Calculated properties

## BiZn2VO6 (space group P-1), temperature: 900, bands: hse06, doping: 19
Boltzmann transport with scattering in proportion to the density of states (r2SCAN's bands fitted to HSE06's, with spin-orbit coupling) results
Seebeck coefficient with 10¹⁹ electrons per cm³ at 900 K, with scattering in proportion to the density of states: -603 μV/K
Seebeck coefficient with 10¹⁹ holes per cm³ at 900 K, with scattering in proportion to the density of states: 527 μV/K

## Be4CdTe5 (space group I-4, #82), temperature: 900, bands: hse06, doping: 19
Boltzmann transport with scattering in proportion to the density of states (r2SCAN's bands fitted to HSE06's, with spin-orbit coupling) results
Seebeck coefficient with 10¹⁹ electrons per cm³ at 900 K, with scattering in proportion to the density of states: -403 μV/K
Seebeck coefficient with 10¹⁹ holes per cm³ at 900 K, with scattering in proportion to the density of states: 343 μV/K